Simulation summary

Within DFT (r2SCAN), Ti$_{2}$LaBaO$_{6}$ (P4/mmm) is found to have a D$_{calc}$ of 6.24 g/cm^3, an energy relative to competing phases of -12 meV atom⁻¹, an atomisation energy per atom of 6.74 eV/atom and a DOS at E$_{F}$ of 0.28 per eV per atom. LiNbO3-type LiOsO3 (R3c) was studied in r2SCAN+rVV10, where its D$_{calc}$ equals 8.41 g/cm^3, its energy relative to competing phases equals -31 meV atom⁻¹ and its atomisation energy per atom equals 5.30 eV/atom. LaZn5 (P6/mmm) was studied in DFT (r2SCAN), where its D$_{calc}$ equals 7.22 g/cm^3, its energy relative to competing phases equals 1 meV atom⁻¹, its atomisation energy per atom equals 2.23 eV/atom and its DOS at E$_{F}$ equals 0.34 per eV per atom. Within r2SCAN+U, Nb$_{6}$Mn$_{3}$O$_{11}$ (P$\bar{3}$m1) is found to have a D$_{calc}$ of 6.08 g/cm^3 and an energy relative to competing phases of -39 meV atom⁻¹. Within DFT-PBEsol, HoAl2 (Fd-3m) is found to have a D$_{calc}$ of 6.21 g/cm^3 and a DOS at E$_{F}$ of 0.76 per eV per atom. Experimentally, it has a density of 6.095 g/cm³ (X-ray density). Within DFT (r2SCAN), Pd$_{3}$NaO$_{4}$ (Pm$\bar{3}$n) is found to have a D$_{calc}$ of 7.42 g/cm^3, an energy relative to competing phases of -56 meV atom⁻¹, an atomisation energy per atom of 3.98 eV/atom and a DOS at E$_{F}$ of 0.31 per eV per atom. PO$_{2}$ (Cmc2$_{1}$) was studied in r2SCAN+rVV10, where its D$_{calc}$ equals 2.73 g/cm^3, its energy relative to competing phases equals 49 meV atom⁻¹ and its atomisation energy per atom equals 5.05 eV/atom. When P2O4 (phase not stated) is measured, the density is 2.54 g/cm³ (molecular formula P4O8). Sn$_{6}$Pt$_{4}$Sb$_{3}$Te$_{3}$ (R3) was studied in DFT (r2SCAN), where its D$_{calc}$ equals 8.71 g/cm^3, its atomisation energy per atom equals 3.93 eV/atom and its DOS at E$_{F}$ equals 0.42 per eV per atom. CoAlF6 (No. 148) (no spin) was studied in r2SCAN+U, where its D$_{calc}$ equals 4.03 g/cm^3. Within r2SCAN+rVV10, SnKSb (P6$_{3}$mc) is found to have a D$_{calc}$ of 4.31 g/cm^3, an energy relative to competing phases of -38 meV atom⁻¹ and an atomisation energy per atom of 2.82 eV/atom. ScNi2Si2 (I4/mmm) was studied in DFT (r2SCAN), where its D$_{calc}$ equals 5.29 g/cm^3, its energy relative to competing phases equals -48 meV atom⁻¹, its atomisation energy per atom equals 5.34 eV/atom and its DOS at E$_{F}$ equals 0.68 per eV per atom. LuAgLi$_{2}$Cl$_{6}$ (C2/m) was studied in DFT (r2SCAN), where its D$_{calc}$ equals 3.72 g/cm^3, its energy relative to competing phases equals 19 meV atom⁻¹ and its atomisation energy per atom equals 3.78 eV/atom. Within DFT (r2SCAN), Rh$_{2}$LaSi$_{2}$ (I4/mmm) is found to have a D$_{calc}$ of 7.55 g/cm^3, an energy relative to competing phases of -63 meV atom⁻¹, an atomisation energy per atom of 5.96 eV/atom and a DOS at E$_{F}$ of 0.50 per eV per atom. UScSr$_{2}$O$_{6}$ (I4/m) was studied in DFT-PBE, where its D$_{calc}$ equals 6.28 g/cm^3 and its atomisation energy per atom equals 6.48 eV/atom. NiHgRb$_{2}$Cl$_{6}$ (C2/m) was studied in r2SCAN+rVV10, where its D$_{calc}$ equals 4.24 g/cm^3, its energy relative to competing phases equals 39 meV atom⁻¹ and its atomisation energy per atom equals 3.04 eV/atom. Within r2SCAN+U, calcium gallate (Fd$\bar{3}$m) is found to have a D$_{calc}$ of 4.93 g/cm^3.